Computed values

Crystal; Case; Functional; Remark; (+1/0) charge transition level above the VBM of 4H-SiC [eV]
B on Si's site with added H near the interface of nitrided SiO2 on 4H-SiC(11-20); 1.9 Å on the 4H-SiC side of interface 1; HISS; "one site in one model; the same calculation in HSE06 missed its lab check"; 0.03